Calculated properties

At the r²SCAN level, Dy as a dilute alloying solute in N6Ta5 (P63/mcm) shows a solution enthalpy ΔH_sol of dysprosium of -3.14 eV, an enthalpy of solution of Dy at saturation of 0.48 eV and a Dy solute misfit volume ΔV of 6.4 Å3.

At the r²SCAN level, Dy as a dilute alloying solute in N5Zr6 (C2/m) shows a solution enthalpy ΔH_sol of dysprosium of -0.19 eV, an enthalpy of solution of Dy at saturation of 0.24 eV and a Dy solute misfit volume ΔV of 4.0 Å3.